Computed values

1. dried amorphous SiO<sub>2</sub> surface exposing strained Si sites (free OH density 1.4 nm⁻²), reaction O-H* + Ge2H6 → O-GeH3* + GeH4, lateral cell area: 1.45 nm²: rev-vdW-DF2//r2SCAN+rVV10 (remark: r2SCAN+rVV10 missed its lab check on barriers; one patch of a glass that a learned potential made; the slab has a lower form) ΔE‡ (from the adsorbed state) 2.01 eV, energy of the transition state with respect to the separated reactants 1.54 eV